Simulation summary

compound; symmetry; case; functional; remark; result
RuAs; Pnma; under uniaxial strain of -3% in the [001] direction; SCAN; -; DOS within ~0.2 eV of E_F 0.873 states/eV per atom
ilmenite-type MnSnO3; -; sheared by +2.25% between the [11-20] and [0001] axes; WC; "not the ground state; doubtful"; "DOS within ~0.2 eV of E_F 0.038 states/eV per atom; degree of spin polarisation around E_F 85.85 %"
ordered W0.25Mo0.75N; P-6m2; under uniaxial strain of -3% in the [0001] direction; LDA; -; "DOS within ~0.2 eV of E_F 0.364 states/eV per atom; E_strained − E_unstrained 20.87 meV/atom; applied uniaxial stress (σ > 0 for tension) -22.60 GPa"
V3CN2; R32; at the lattice parameters of Nb3CN2; PBE; -; DOS within ~0.2 eV of E_F 0.845 states/eV per atom
ordered Co2Hf0.5Zr0.5Si2; C2/m; under uniaxial strain of +3% in the [100] direction; r²SCAN; -; DOS within ~0.2 eV of E_F 0.436 states/eV per atom
C15b Laves phase MgCu4Sn; -; under uniaxial strain of +1.5% in the [110] direction; r²SCAN; doubtful; DOS within ~0.2 eV of E_F 0.142 states/eV per atom
Sr2RhO4; I4/mmm; at 3 GPa; PBE; -; "DOS within ~0.2 eV of E_F 0.429 states/eV per atom; degree of spin polarisation around E_F -43.38 %; largest local magnetic moment (spin contribution) 0.651 μ_B"
Pd2Au3Ag; C2/m; -; TPSS; -; DOS within ~0.2 eV of E_F 0.343 states/eV per atom
ordered Hf0.2Ti0.8N; I4/m; -; rev-vdW-DF2; -; DOS within ~0.2 eV of E_F 0.451 states/eV per atom
CuSnO2; P4mm; 2 GPa; r2SCAN+rVV10; -; "DOS within ~0.2 eV of E_F 0.390 states/eV per atom; average Fermi velocity 3.716 10⁵ m/s"
ordered Hf0.75Zr0.25; Pmm2; 2 GPa; PBE; -; "DOS within ~0.2 eV of E_F 0.807 states/eV per atom; average Fermi velocity 3.312 10⁵ m/s"
AuAg3In2; P-6m2; 4 GPa; PBE; -; DOS within ~0.2 eV of E_F 0.216 states/eV per atom
Zr2Nb2WC5; R-3m; -; r²SCAN; -; DOS within ~0.2 eV of E_F 0.303 states/eV per atom
PdPtSi2; P21/m; -; r2SCAN+rVV10; -; DOS within ~0.2 eV of E_F 0.234 states/eV per atom
Ag5In4Sn; Cm; -; r²SCAN; -; DOS within ~0.2 eV of E_F 0.319 states/eV per atom
NiSbTe4; P2/m; -; revTPSS; -; DOS within ~0.2 eV of E_F 0.577 states/eV per atom
HfNbW2Si4; Pmm2; -; SCAN; -; DOS within ~0.2 eV of E_F 0.392 states/eV per atom
Co2Ag2AlAs; P3m1; under uniaxial strain of +4.5% in the [0001] direction; PBEsol; -; "DOS within ~0.2 eV of E_F 0.679 states/eV per atom; largest local magnetic moment (spin contribution) 0.000 μ_B"
NbTi3Si2Ge2; Pmmm; +2.25% uniaxial strain along [010]; AM05; doubtful: the k-mesh, or the interpolation on it, may be too coarse; DOS within ~0.2 eV of E_F 0.626 states/eV per atom
TiMoS4; P-6m2; +1.5% uniaxial strain along [1-100], other dimensions held; LAK; doubtful: the average over energy may be far from the value at the Fermi level itself, and can even change the other way; DOS within ~0.2 eV of E_F 0.145 states/eV per atom
ordered Cu2Sb0.5As0.5; P4mm; (001)-plane biaxial strain: +0.75%; LDA; -; DOS within ~0.2 eV of E_F 0.340 states/eV per atom
RuCoNiAl3; P3m1; -; PBE; -; DOS within ~0.2 eV of E_F 0.455 states/eV per atom
HfTaS2Te2; -; nanosheet; r2SCAN+rVV10; -; DOS within ~0.2 eV of E_F 0.463 states/eV per atom
CrTiHfN3; P3m1; (0001)-plane biaxial strain: +2%; LAK; doubtful; "DOS within ~0.2 eV of E_F 0.347 states/eV per atom; degree of spin polarisation around E_F -13.62 %; largest local magnetic moment (spin contribution) 2.397 μ_B"
ZnB4Sn; Pmmm; 8 GPa; PW91; -; DOS within ~0.2 eV of E_F 0.173 states/eV per atom
MnNiAsBr; P3m1; 12 GPa; PBEsol; -; "DOS within ~0.2 eV of E_F 0.544 states/eV per atom; average Fermi velocity 2.673 10⁵ m/s; degree of spin polarisation around E_F 8.22 %; largest local magnetic moment (spin contribution) 2.857 μ_B"
RuNiAl2; Fm-3m; -; PBEsol; -; "DOS within ~0.2 eV of E_F 0.396 states/eV per atom; average Fermi velocity 4.482 10⁵ m/s; Voigt–Reuss–Hill shear modulus 92.95 GPa; VRH Young's modulus 240.8 GPa; elastic constant C11 276.7 GPa; elastic constant C12 156.2 GPa"
Pt2Pd4GeSi2; Amm2; under uniaxial strain of +1.6% in the [001] direction; PBE; -; "DOS within ~0.2 eV of E_F 0.208 states/eV per atom; E_strained − E_unstrained 0.893 meV/atom; applied uniaxial stress (σ > 0 for tension) 1.267 GPa"
Mo2O3S3; C2/m; 5 GPa; LDA; -; DOS within ~0.2 eV of E_F 0.343 states/eV per atom
HfSe2; P63/mmc; -; optB88-vdW; doubtful; DOS within ~0.2 eV of E_F 0.105 states/eV per atom
MnZnTe2; R3m; -; LDA; "not the ground state; doubtful"; "DOS within ~0.2 eV of E_F 0.471 states/eV per atom; relative total energy (Pnnm phase taken as zero) -4.70 meV/atom"
Cu3Ag3Sn2; P4mm; -; LDA; -; DOS within ~0.2 eV of E_F 0.296 states/eV per atom